DFT results

At the r2SCAN level, orthorhombic BaIn4Ga (space group Cmcm) shows a nearest-neighbour In–Ga distance of 2.80 angstrom, a nearest-neighbour In–In distance of 2.97 angstrom and a nearest-neighbour Ba–In distance of 3.41 angstrom.
According to r²SCAN+rVV10, monoclinic Ba4PdSI2 (space group P2/m) has a nearest-neighbour Ba–Pd distance of 3.11 angstrom, a nearest-neighbour Ba–S distance of 3.15 angstrom and a nearest-neighbour Ba–I distance of 3.62 angstrom.